formula, case, theory, restoring force on the chlorine atom at t = 13.16 fs [eV/Å], restoring force on the chlorine atom at t = 24.93 fs [eV/Å], restoring force on the chlorine atom at t = 42.28 fs [eV/Å], restoring force on the chlorine atom at t = 64.3 fs [eV/Å], restoring force on the chlorine atom at t = 90.46 fs [eV/Å]
bare buckled-dimer Ge(100)-p(2×2) + Cl (1.6 nm⁻²), "recoil ejection of Cl from the surface, kick along the outward normal to the Cl atom, which has 1 Cl-Ge bond to the surface and is outermost, 1.28 nm² cell at 0 K, one trajectory after a recoil of 4.011 eV", r2SCAN molecular dynamics, 2.19, 1.87, 1.34, 0.63, 0.26